gaseous SiF3Cl⁻, doublet, anion of: chlorotrifluorosilane | ωB97X-D3(BJ) | shortest center-to-ligand Si-F distance: 1.630 angstrom | center-to-ligand d_max(Si–F): 1.672 angstrom | internuclear separation R(Si–Cl): 2.318 angstrom | narrowest Cl–Si–F angle: 94 deg | ∠(Cl–Si–F)_max: 163 deg | smallest F–Si–F bond angle: 97 deg